Computed values

Within DFT-HSE06, a missing nitrogen atom with 2 added hydrogen atoms near the GaN(0001)/Al2O3 interface (0.9 Å from the Al2O3/N-face GaN(000-1) interface (interface 2), on the GaN side) (remark: one site in one model; includes a wider rearrangement of the stack; the defect moves or rebonds away from this site; an unsure charge correction; the passivant doesn't stay bonded at the defect; not checked against measurements) is found to have a binding energy (positive if bound) relative to 2 separate atoms of interstitial H 5.1 Å into the GaN (Fermi level at the VBM of GaN) of 0.94 eV.